crystal & symmetry & case & theory & remark & result \\
\hline
perovskite-type SrHfO$_{3}$ with 1 Zn on the Hf sublattice and 1 vacancy on the O sublattice per 8 formula units & - & lowest-energy configuration found, zero stress, space group P1, pseudocubic axes with a ≤ b ≤ c & r2SCAN+rVV10 & this method missed its lab check & soft-mode frequency ω$_{s}$ in the a direction 196 cm-1; ω$_{soft}$ (E ∥ b) 215 cm-1; soft-mode frequency (E ∥ c) 215 cm-1; a-axis soft-mode contribution normalized to the a-axis ionic dielectric constant 0.11; b-axis soft-mode contribution normalized to the b-axis ionic dielectric constant 0.09; ratio of the soft-mode dielectric strength to the ionic permittivity along c 0.10 \\
surface reaction RhCl(PF₃)₂(ads) + Al(ads) → Rh(PF₃)₂(ads) + AlCl(ads) on Rh(111) bearing 11.4 preadsorbed Al per nm² & - & cell cross-section 1.57 nm^2 & harmonic transition-state theory on rev-vdW-DF2 & this method missed its lab check on clean surfaces' barriers; the surface itself rearranges; the layer rearranges into a lower form than its reference; an adsorbed state may be short-lived; it may split as it lands; the layer has a lower arrangement that the search missed; the layer rearranges into a higher form than its reference, and a lower one may exist; the search may have missed a lower arrangement of the layer; no saddle, as the path falls straight to the products; may be too fast, as any rise to the separated fragments isn't counted & log10 of the forward reaction rate per site in s⁻¹ at unit coverages and 200 °C 10.8; log10 of the forward reaction rate per site in s⁻¹ at unit coverages and 300 °C 11.1; log10 of the forward reaction rate per site in s⁻¹ at unit coverages and 400 °C 11.3 \\
substitutional nitrogen (N_O) with additional hydrogen near the a-Al$_{2}$O$_{3}$/a-In$_{3}$GaZn$_{2}$O$_{8}$ heterointerface & - & 2.4 Å deep in a-In$_{3}$GaZn$_{2}$O$_{8}$, measured from interface 1 & HSE06 & one site in one model; shallow levels aren't counted; the passivant doesn't stay bonded at the defect; includes a wider rearrangement of the stack; a more oxidized form may be more stable; its depth differs with its charge & stable charge state at the VBM of amorphous In$_{3}$GaZn$_{2}$O$_{8}$ 6 e; q(E$_{F}$ = E$_{CBM}$), a-In$_{3}$GaZn$_{2}$O$_{8}$ 0.00 e \\
monoclinic zirconia & P2$_{1}$/c & Y-for-Zr substitution neighboring a Cl-for-O substitution (Y$_{Zr}$–Cl$_{O}$), charge -1, spin 1/2, on the O site with 3 Zr at a mean 2.09 Å, about C1 symmetry, nucleus: Zr with 6 O at 2.09 to 2.29 Å and 1 Cl at 2.46 Å, with the most spin & PBEsol on HSE06 geometries & not checked against measurements & ⁹¹Zr quadrupole coupling constant C$_{Q}$ -25.7 MHz \\
a 4-atom Sn cluster on TiN(111), with a full layer of O in the places of the next N & - & unreacted with the surface & PBEsol & the same calculation in r2SCAN+rVV10 missed its lab check; an idealized termination & total energy difference, heaped or upright configuration minus flat-lying configuration 1.07 eV \\
α-SiO$_{2}$(0001) (quartz) with 9.7 geminal Si–OH per nm² & - & one impact of a neutral 25 eV Ar atom, incident along the normal, aimed at a point 0.1 Å from the highest Si atom, on a line that passes 1.36 Å from O at the top and 1.42 Å from O 0.2 Å below the top, slab at 0 K, depths below the host's highest atom, negative above it & r2SCAN molecular dynamics & one trajectory, not a mean & shortest projectile–atom distance in the 1.2 fs snapshot 3.31 Å; shortest projectile–atom distance in the 7.1 fs snapshot 2.73 Å; shortest projectile–atom distance in the 13 fs snapshot 2.22 Å; shortest projectile–atom distance in the 20.4 fs snapshot 1.88 Å; shortest projectile–atom distance in the 27.6 fs snapshot 1.64 Å; shortest projectile–atom distance in the 32.1 fs snapshot 1.68 Å \\
tantalum & Im$\bar{3}$m & Zr_Ta at a ⟨100⟩-type edge dislocation, slip vector ⟨100⟩ on (011), line sense along ⟨011⟩, one defect per 9.3 Å of dislocation length & r2SCAN on PBEsol geometries & this method missed its lab check & binding energy to the dislocation (positive = attractive) 1.32 eV \\
Cu(dmap)2 adsorbed on Al-terminated θ-CuAl2(001) precovered with 1.6 dmap per nm² & - & 1.83 nm² cell, dmap: 1-dimethylamino-2-propoxide & rev-vdW-DF2 & this method missed its lab check on clean surfaces; the layer rearranges into a higher form than its reference, and a lower one may exist; a bond is so stretched that an adsorbate may be little more than its pieces; the clean surface was searched harder than the layer; it binds differently on the clean surface & ΔΔE_ads vs. clean surface (positive = weaker binding) 1.45 eV \\
hafnium diboride & P6/mmm & H hopping between interstitial positions & r2SCAN & not checked against measurements & classical (001) in-plane migration barrier (no ZPE) 0.57 eV; ZPE-corrected diffusion barrier in the (001) plane 0.53 eV \\
equiatomic iron-cobalt & Pm$\bar{3}$m & tensile axis ∥ [110], all other σ$_{ij}$ = 0 & r2SCAN & not checked against measurements; in PBEsol an instability sets in before the peak & engineering strain corresponding to the ideal tensile strength 22.5 % \\
adsorbate-free W(110) & - & surface W atom (bonded to 10 W, and to 2 C of the adsorbate; level with the adsorbate-free surface's top heavy atom; one of 2 alike) beside intact adsorbed HfCp(NMe2)3, 0.88 nm⁻² coverage & PBEsol ΔSCF on r2SCAN+rVV10 geometries & its lab check passed, but had no case like this; partly dissociated, with a bond stretched by over 18% & W 4f7/2 core-level binding energy relative to E$_{F}$ (calibrated against one experimental peak) 31.03 eV; W 4f7/2 chemical shift referenced to the substrate's own W 4f7/2 line -0.36 eV \\
amorphous indium gallium zinc oxide with an atomic ratio of In:Ga:Zn = 3:1:2 & - & O atom (bonded to 2 In, 1 Ga and 1 Zn; 2.76 Å from the defect) at an O vacancy with one H 2.8 Å away (charge -1; as H on metal; the missing O was bonded to 1 In, 1 Ga and 2 Zn; the metals nearest to the vacant site are Ga at 1.5 Å, In at 1.8 Å, Zn at 2.7 Å, Zn at 2.9 Å and Zn at 3.0 Å) & HSE06 on r2SCAN geometries & such values missed their lab check; a learned potential made the glass; it may ionize in a larger cell; metals trap two of the electrons, and in HSE06 such forms are almost never as stable as charge +1 & oxygen-17 quadrupolar coupling C_Q 3.26 MHz \\